First-principles data

At the MACE-MPA-0+D3(BJ) (machine-learned potential) level, SrZn2O3 [Immm] shows a lowest optical phonon at the zone centre (negative if imaginary) of 84.64 cm⁻¹.
At the PBEsol level, In5As2Sb3 [R-3m] shows a lowest optical phonon at the zone centre (negative if imaginary) of 39.58 cm⁻¹.
At the PBEsol level, intermetallic BaPtGa3 [I4mm] shows a lowest optical phonon at the zone centre (negative if imaginary) of 72.65 cm⁻¹.
At the r2SCAN level, GaAl4SbAs4 [Imm2] (under 6 GPa pressure) shows a lowest optical phonon at the zone centre (negative if imaginary) of 56.47 cm⁻¹.
At the PBEsol+D3(BJ) level, Ca3S2Te [P-3m1] shows a lowest optical phonon at the zone centre (negative if imaginary) of 103.3 cm⁻¹.
At the PET-OMat-S (machine-learned potential) level, intermetallic MoW3 [Immm] (biaxial ε_∥ = -2%, (010) plane) shows a lowest optical phonon at the zone centre (negative if imaginary) of 139.3 cm⁻¹.
At the PBEsol level, intermetallic MgSnBi2 [I-42d] shows a lowest optical phonon at the zone centre (negative if imaginary) of 16.43 cm⁻¹.
According to PET-MAD-S 1.6 (machine-learned potential), MgAg2SnSe4 (magnesium silver tin selenide) [P-42m] (-3% uniaxial deformation along [001]) has a lowest optical phonon at the zone centre (negative if imaginary) of 20.00 cm⁻¹.
At the optPBE-vdW level, PbZnS2 (lead zinc sulfide) [Pmn21] shows a lowest optical phonon at the zone centre (negative if imaginary) of 28.89 cm⁻¹.
At the rVV10 level, LuHBr2 [P63/mmc] shows a lowest optical phonon at the zone centre (negative if imaginary) of 16.73 cm⁻¹.
At the SevenNet-0 (machine-learned potential) level, NbAsP [C2/m] shows a lowest optical phonon at the zone centre (negative if imaginary) of 87.20 cm⁻¹.
According to r2SCAN, intermetallic BaCdIn3 [I-4m2] has a lowest optical phonon at the zone centre (negative if imaginary) of 32.89 cm⁻¹.